{"compound": "(-111)-oriented monoclinic HfO2 after surface hydroxylation (2.3 × 10¹⁴ terminal and 2.3 × 10¹⁴ bridging OH groups/cm²)", "system": "Br atom (in Br2HHfO; bonded to Hf, and to Hf of the surface) of the adsorbed product of the step O-HfBr3* + H2O → O-HfBr2(OH)* + HBr (earlier: HfBr4 binds at O-H and loses Br as HBr), at a coverage of 0.76/nm²", "method": "PBEsol ΔSCF on r2SCAN+rVV10 geometries", "remark": "its lab check passed, but had no case like this; the product may have lower forms", "E_B(Br 3d5/2) (adsorbate-free surface E_vac = 0, calibrated to one experimental line) [eV]": 73.93}